Calculated properties

According to PET-OMat-S (machine-learned potential), NiCo₂Ge₂ in No. 127 (under 5 GPa pressure) has an average volume per atom of 12 Å3/atom.
According to DFT-r2SCAN, Fe₂Rh₅Ni in No. 139 (remark: doubtful) has an average volume per atom of 13 Å3/atom.
At the DFT-PBEsol level, TeSe₃O in No. 1 shows an average volume per atom of 24 Å3/atom.
According to DFT-r2SCAN, ordered ZnSn₀.₅Ge₀.₅As₂ in No. 40 has an average volume per atom of 24 Å3/atom.